DFT results

Crystal; System; Theory; Remark; Result
Pca2₁ ZrO2 with 3.12% Mg on cation sites, compensated by vacancies on 1.56% of O sites; (111) film at -3% biaxial strain, one quasi-random Zr31MgO63 cell, uniform polarization reversal through the tetragonal structure; HSE06 on r²SCAN+rVV10 geometries; "not checked against measurements; the tetragonal structure is distorted; the reversed state isn't stable"; barrier to reach the tetragonal phase 16.7 meV per formula unit
the 180° domain wall on (11-20) in wurtzite Al0.583Mg0.208Ti0.208N; the armchair inversion boundary, one random arrangement of 240 sites; r²SCAN+rVV10; not checked against measurements; "wall energy 228 mJ/m²; mean barrier for the wall to move one step, held flat 204 mJ/m²"
pristine Mo(110) slab; band of the antisymmetric N-H stretch of NH2 bonded to two Mo (one mode per cell) at the reacting site after the step NH3 → NH2* + H* (NH3 dissociates at a bond to H), 1.1 nm² cell; DFT-PBEsol; "such values missed their lab check in r2SCAN+rVV10; the product may have lower forms"; harmonic wavenumber 3414 cm-1
CH3Br adsorbed on Si-terminated TiSi(210) (axes b < c < a); -; optB88-vdW//rev-vdW-DF2; the same calculation in rev-vdW-DF2 missed its lab check on binding energies; "harmonic free energy of adsorption at 10 Pa (200 °C) 0.28 eV; harmonic free energy of adsorption at 10 Pa (300 °C) 0.50 eV; harmonic free energy of adsorption at 10 Pa (400 °C) 0.72 eV"